Computed values

We ran DFT (PBE) on Pb3Th2Cl14 [C2] and found that its magnetic moment per atom is 0.0 μ_B/atom.

We ran DFT (PBE) on Cs3CoCl5 [I4/mcm] and found that its magnetic moment per atom is 0.3 μ_B/atom.

We ran r2SCAN+U on V4HO5 [C2] and found that its magnetic moment per atom is 0.0 μ_B/atom.

When LuAgCd [P-62m] is calculated with DFT (r2SCAN), the magnetic moment per atom is 0.0 μ_B/atom.

When SrSiS3 [P21/c] is calculated with r2SCAN+rVV10, the magnetic moment per atom is 0.0 μ_B/atom.

We ran DFT (r2SCAN) on ScHf2Nb2N4 [R-3m] and found that its magnetic moment per atom is 0.0 μ_B/atom.

When AuInTe2 [Pna21] is calculated with r2SCAN+rVV10, the magnetic moment per atom is 0.0 μ_B/atom.

We ran DFT (r2SCAN) on CsBaF3 [R3c] and found that its magnetic moment per atom is 0.0 μ_B/atom.

When ZnIn2S4 [Imma] is calculated with DFT (PBE), the magnetic moment per atom is 0.0 μ_B/atom.

We ran DFT (r2SCAN) on Sc8Ru5Si3 [Pm-3m] and found that its magnetic moment per atom is 0.0 μ_B/atom.

When Zr4CoBe [I422] is calculated with DFT (r2SCAN) (remark: the magnetic order is undecided), the magnetic moment per atom is 0.0 μ_B/atom.

When Fe2OBr4 [P-1] is calculated with r2SCAN+U+rVV10, the magnetic moment per atom is 0.0 μ_B/atom.